First-principles data

Q: What does ωB97M-V//ωB97X-D3(BJ) give for gaseous Nb(NtBu)H2 (name: (tert-butylimido)dihydridoniobium)?
A: The Nb 4d share of the orbital emptied by vertical ionization is 79 %, the Nb 5s share of the orbital emptied by vertical ionization is 16 %, the share of the orbital emptied by vertical ionization that lies outside the free atoms' occupied shells is 4 % and the root-mean-square radius of the orbital emptied by vertical ionization is 1.4 Å.

Q: What does ωB97M-V//ωB97X-D3(BJ) give for gaseous NbO(OMe) (name: methoxooxoniobium)?
A: The Nb 4d share of the orbital emptied by vertical ionization is 80 %, the O 2p share of the orbital emptied by vertical ionization is 12 %, the share of the orbital emptied by vertical ionization that lies outside the free atoms' occupied shells is 8 % and the root-mean-square radius of the orbital emptied by vertical ionization is 1.4 Å.

Task: estimate the ωB97M-V//ωB97X-D3(BJ) result for gaseous NbMe3 (name: trimethylniobium).
Answer: Nb 4d share of the orbital emptied by vertical ionization 91 %, H 1s share of the orbital emptied by vertical ionization 6 % and root-mean-square radius of the orbital emptied by vertical ionization 1.3 Å

Task: estimate the ωB97M-V//ωB97X-D3(BJ) result for gaseous Nb(NEt2)3 (name: tris(diethylamido)niobium).
Answer: Nb 4d share of the orbital emptied by vertical ionization 78 %, N 2p share of the orbital emptied by vertical ionization 7 %, Nb 5s share of the orbital emptied by vertical ionization 7 % and root-mean-square radius of the orbital emptied by vertical ionization 1.6 Å

Q: What does ωB97M-V//ωB97X-D3(BJ) give for gaseous Nb(NEt2)2 (name: bis(diethylamido)niobium)?
A: The Nb 4d share of the orbital emptied by vertical ionization is 86 %, the N 2p share of the orbital emptied by vertical ionization is 7 %, the share of the orbital emptied by vertical ionization that lies outside the free atoms' occupied shells is 4 % and the root-mean-square radius of the orbital emptied by vertical ionization is 1.5 Å.

Task: estimate the ωB97M-V//ωB97X-D3(BJ) result for gaseous NbCl4 (name: niobium tetrachloride).
Answer: Nb 4d share of the orbital emptied by vertical ionization 64 %, Cl 3p share of the orbital emptied by vertical ionization 29 %, share of the orbital emptied by vertical ionization that lies outside the free atoms' occupied shells 6 % and root-mean-square radius of the orbital emptied by vertical ionization 1.6 Å